compound; symmetry; case; method; dilute heat of solution of Zn [eV]; Zn solution enthalpy at saturation [eV]; volume change per Zn solute atom [Å³]
Ta2GaN; P63/mmc; dilute Zn solute; DFT-r2SCAN; -0.01; 0.07; -0.3